Ca and Si co-doped wurtzite Al0.75Sc0.25N (2.08% and 2.08% of cation sites, respectively) (zero pressure, one Al34Sc12SiCaN48 SQS, single-domain state) was studied in DFT-HSE06 (remark: not checked against measurements), where its piezoelectric constant e33 equals 2.16 C/m², its piezoelectric constant e31 equals -0.68 C/m², its piezoelectric constant e15 equals -0.30 C/m² and its piezoelectric constant e31,f of a clamped film equals -1.78 C/m².
Within DFT (LDA), wurtzite Al0.75Sc0.25N with La on 8.33% of the cation sites ((0001) film at -1% biaxial strain, one quasi-random Al32Sc12La4N48 cell, single domain) (remark: not checked against measurements) is found to have a piezoelectric constant e33 of 2.33 C/m², a piezoelectric constant e31 of -0.72 C/m², a piezoelectric constant e15 of -0.55 C/m² and a piezoelectric constant e31,f of a clamped film of -1.94 C/m².
Within DFT-PBEsol, O-deficient orthorhombic Pca2_1 ZrO2 with uncompensated vacancies on 1.56% of the O sites (single-domain (111)-oriented film, -2% biaxial strain, Zr32O63 supercell, axis 1 along the long axis, axis 3 along the polarization referenced to fluorite) (remark: not checked against measurements) is found to have a piezoelectric constant e33 of -2.29 C/m², a piezoelectric constant e31 of -1.14 C/m², a piezoelectric constant e32 of -1.93 C/m², a piezoelectric constant e15 of -0.14 C/m² and a piezoelectric constant e24 of 0.80 C/m².
titanium-doped Hf0.5Zr0.5O2 in the polar Pca2_1 phase, Ti on 18.8% of cation sites (0 GPa, Hf13Zr13Ti6O64 quasirandom supercell, single configuration, single domain, 1-axis on the long axis, 3-axis on the polarization vector as defined from cubic fluorite) was studied in r2SCAN+rVV10 (remark: not checked against measurements), where its piezoelectric constant e33 equals -2.70 C/m², its piezoelectric constant e31 equals -4.65 C/m², its piezoelectric constant e32 equals -3.07 C/m², its piezoelectric constant e15 equals -0.88 C/m² and its piezoelectric constant e24 equals 0.63 C/m².
polar orthorhombic (Pca21) ZrO2 with Ba on 6.25% of the cation sites and compensating vacancies on 3.12% of the O sites ((111) film at 0% biaxial strain, one quasi-random Zr30Ba2O62 cell, single domain, axis 1 the long one and 3 along the polarization as counted from fluorite) was studied in DFT (LDA) (remark: not checked against measurements), where its piezoelectric constant e33 equals -1.99 C/m², its piezoelectric constant e31 equals -1.13 C/m², its piezoelectric constant e32 equals -2.18 C/m², its piezoelectric constant e15 equals -0.20 C/m² and its piezoelectric constant e24 equals 0.56 C/m².
Within DFT (LDA), wurtzite Al0.75Sc0.25N doped with 2.08% Gd on the cation sites (zero pressure, one Al35Sc12GdN48 SQS, single-domain state) (remark: not checked against measurements) is found to have a piezoelectric constant e33 of 2.45 C/m², a piezoelectric constant e31 of -0.76 C/m², a piezoelectric constant e15 of -0.32 C/m² and a piezoelectric constant e31,f of a clamped film of -2.21 C/m².
Within r2SCAN+rVV10, HfO2 (polar orthorhombic, No. 29) doped with Si and Ce on 6.25% and 6.25% of the cation sites respectively (0 GPa, Hf28Si2Ce2O64 quasirandom supercell, single configuration, single domain, 1-axis on the long axis, 3-axis on the polarization vector as defined from cubic fluorite) (remark: not checked against measurements) is found to have a piezoelectric constant e33 of -2.07 C/m², a piezoelectric constant e31 of -1.98 C/m², a piezoelectric constant e32 of -1.96 C/m², a piezoelectric constant e15 of -0.27 C/m² and a piezoelectric constant e24 of 0.72 C/m².
Within r2SCAN+rVV10, cerium-doped ZrO2 in the polar Pca2_1 phase, Ce on 12.5% of cation sites ((001)-oriented film, ε = +2% (biaxial), one Zr28Ce4O64 special quasirandom structure, monodomain, x1 along the long cell axis, x3 along P referenced to fluorite) (remark: not checked against measurements) is found to have a piezoelectric constant e33 of -2.50 C/m², a piezoelectric constant e31 of -2.98 C/m², a piezoelectric constant e32 of -2.17 C/m², a piezoelectric constant e15 of -0.47 C/m² and a piezoelectric constant e24 of 0.56 C/m².
Within r2SCAN+rVV10, Zn and Zr co-doped wurtzite AlN (16.7% and 16.7% of cation sites, respectively) (film orientation (0001), -3% biaxial strain, single quasi-random Al32Zn8Zr8N48 supercell, mono-domain) (remark: not checked against measurements) is found to have a piezoelectric constant e33 of 1.40 C/m², a piezoelectric constant e31 of -0.81 C/m², a piezoelectric constant e15 of -0.60 C/m² and a piezoelectric constant e31,f of a clamped film of -1.34 C/m².
vacancy-compensated Ba-doped Pca2₁ HfO2, Ba on 3.12% of cation sites and vacancies on 1.56% of O sites ((001)-oriented film, ε = 0% (biaxial), one Hf31BaO63 special quasirandom structure, monodomain, x1 along the long cell axis, x3 along P referenced to fluorite) was studied in DFT-r2SCAN (remark: not checked against measurements), where its piezoelectric constant e33 equals -1.29 C/m², its piezoelectric constant e31 equals -1.88 C/m², its piezoelectric constant e32 equals -1.62 C/m², its piezoelectric constant e15 equals -0.33 C/m² and its piezoelectric constant e24 equals 0.53 C/m².
cerium-doped ZrO2 in the polar Pca2_1 phase, Ce on 6.25% of cation sites ((111)-oriented film, ε = +2% (biaxial), one Zr30Ce2O64 special quasirandom structure, monodomain, x1 along the long cell axis, x3 along P referenced to fluorite) was studied in DFT-r2SCAN (remark: not checked against measurements), where its piezoelectric constant e33 equals -1.61 C/m², its piezoelectric constant e31 equals -3.01 C/m², its piezoelectric constant e32 equals -2.25 C/m², its piezoelectric constant e15 equals -0.44 C/m² and its piezoelectric constant e24 equals 0.76 C/m².
Within DFT (LDA), silicon-doped ZrO2 in the polar Pca2_1 phase, Si on 6.25% of cation sites ((111)-oriented film, ε = 0% (biaxial), one Zr30Si2O64 special quasirandom structure, monodomain, x1 along the long cell axis, x3 along P referenced to fluorite) (remark: not checked against measurements) is found to have a piezoelectric constant e33 of -1.68 C/m², a piezoelectric constant e31 of -1.09 C/m², a piezoelectric constant e32 of -1.62 C/m², a piezoelectric constant e15 of -0.15 C/m² and a piezoelectric constant e24 of 1.01 C/m².
wurtzite GaN doped with 8.33% Sc on the cation sites (film orientation (0001), -3% biaxial strain, single quasi-random Ga44Sc4N48 supercell, mono-domain) was studied in DFT (LDA) (remark: not checked against measurements), where its piezoelectric constant e33 equals 0.53 C/m², its piezoelectric constant e31 equals -0.71 C/m², its piezoelectric constant e15 equals -0.49 C/m² and its piezoelectric constant e31,f of a clamped film equals -0.87 C/m².
Within DFT (LDA), vacancy-compensated Pb-doped Pca2₁ Hf0.5Zr0.5O2, Pb on 9.38% of cation sites and vacancies on 4.69% of O sites (0 GPa, Zr15Hf14Pb3O61 quasirandom supercell, single configuration, single domain, 1-axis on the long axis, 3-axis on the polarization vector as defined from cubic fluorite) (remark: not checked against measurements) is found to have a piezoelectric constant e33 of -1.76 C/m², a piezoelectric constant e31 of -1.23 C/m², a piezoelectric constant e32 of -2.17 C/m², a piezoelectric constant e15 of -0.16 C/m² and a piezoelectric constant e24 of 0.67 C/m².
Within r2SCAN+rVV10, vacancy-compensated Ca-doped Pca2₁ Hf0.5Zr0.5O2, Ca on 3.12% of cation sites and vacancies on 1.56% of O sites (0 GPa, Zr16Hf15CaO63 quasirandom supercell, single configuration, single domain, 1-axis on the long axis, 3-axis on the polarization vector as defined from cubic fluorite) (remark: not checked against measurements) is found to have a piezoelectric constant e33 of -1.38 C/m², a piezoelectric constant e31 of -1.29 C/m², a piezoelectric constant e32 of -1.62 C/m², a piezoelectric constant e15 of -0.19 C/m² and a piezoelectric constant e24 of 0.64 C/m².
Within r2SCAN+rVV10, wurtzite AlN with Mg on 16.7% of the cation sites and Si on 16.7% of the cation sites ((0001) film at -2% biaxial strain, one quasi-random Al32Mg8Si8N48 cell, single domain) (remark: not checked against measurements) is found to have a piezoelectric constant e33 of 1.09 C/m², a piezoelectric constant e31 of -0.70 C/m², a piezoelectric constant e15 of -0.46 C/m² and a piezoelectric constant e31,f of a clamped film of -0.99 C/m².